Relaxed structures from a DFT study of the gas-phase abstraction Sc(Me-amd)3 + CH3 → Sc(CH3NC(CH3)NCH2)(Me-amd)2 + CH4; Me-amd: N,N'-dimethylacetamidinate

They can include metastable forms and fragments. Learned potentials proposed many of the starting structures.

A free molecule (12 C, 26 H, 6 N and 1 Sc atoms, doublet), relaxed in ωB97X-D3(BJ):
45
pbc="F F F"
Sc 0.036 0.253 0.181
C -0.926 -1.599 -2.517
H -1.203 -1.584 -3.575
H -0.944 -2.542 -1.967
N -0.583 -0.488 -1.845
C -0.531 0.751 -2.363
C -0.888 1.023 -3.798
H -0.808 2.086 -4.052
H -0.225 0.45 -4.468
H -1.918 0.687 -4.001
N -0.138 1.667 -1.476
C -0.032 3.067 -1.809
H 0.279 3.622 -0.912
H -0.992 3.5 -2.145
H 0.72 3.263 -2.597
C 0.324 -3.028 1.032
H 0.211 -3.604 0.094
H 0.977 -3.612 1.707
H -0.668 -2.976 1.505
N 0.809 -1.682 0.824
C 1.924 -1.445 0.141
C 2.782 -2.542 -0.438
H 2.385 -2.818 -1.429
H 3.822 -2.217 -0.567
H 2.764 -3.44 0.194
N 2.161 -0.153 -0.07
C 3.218 0.283 -0.956
H 3.149 1.374 -1.076
H 3.149 -0.163 -1.966
H 4.225 0.061 -0.556
C -3.076 -0.685 1.304
H -3.989 -0.09 1.491
H -3.007 -1.454 2.096
H -3.222 -1.211 0.348
N -1.891 0.135 1.2
C -1.409 0.827 2.224
C -2.062 0.888 3.584
H -1.466 0.304 4.303
H -2.088 1.925 3.948
H -3.083 0.489 3.571
N -0.253 1.441 1.972
C 0.457 2.156 3.007
H 0.68 1.53 3.891
H 1.42 2.502 2.603
H -0.092 3.049 3.359

The reactants' complex (13 C, 30 H, 6 N and 1 Sc atoms, doublet), relaxed in ωB97X-D3(BJ):
50
pbc="F F F"
Sc -0.196 -0.075 -0.352
C -0.428 2.901 1.433
H -1.331 3.541 1.393
H 0.308 3.332 0.738
H -0.005 2.987 2.452
N -0.691 1.538 1.047
C -1.473 0.744 1.77
C -2.113 1.216 3.053
H -2.804 0.476 3.475
H -1.326 1.428 3.795
H -2.659 2.156 2.881
N -1.608 -0.481 1.275
C -2.372 -1.512 1.934
H -3.444 -1.258 2.035
H -1.99 -1.759 2.943
H -2.315 -2.431 1.332
C 2.607 1.606 -1.508
H 3.321 1.204 -2.252
H 1.92 2.272 -2.051
H 3.179 2.235 -0.8
N 1.835 0.577 -0.856
C 2.385 -0.372 -0.107
C 3.869 -0.509 0.134
H 4.194 -1.538 -0.082
H 4.459 0.185 -0.476
H 4.083 -0.316 1.197
N 1.507 -1.199 0.449
C 1.923 -2.289 1.295
H 2.497 -3.062 0.748
H 2.541 -1.961 2.152
H 1.029 -2.781 1.708
C -2.072 1.746 -2.637
H -1.938 2.623 -1.987
H -3.161 1.584 -2.748
H -1.675 2.012 -3.636
N -1.395 0.62 -2.045
C -1.426 -0.588 -2.598
C -2.148 -0.85 -3.899
H -3.215 -0.605 -3.787
H -2.059 -1.893 -4.224
H -1.746 -0.196 -4.688
N -0.776 -1.512 -1.903
C -0.65 -2.882 -2.336
H -0.025 -3.423 -1.61
H -1.621 -3.409 -2.39
H -0.159 -2.98 -3.323
C 1.794 0.726 3.269
H 2.312 0.942 4.206
H 2.001 1.31 2.37
H 1.059 -0.079 3.212
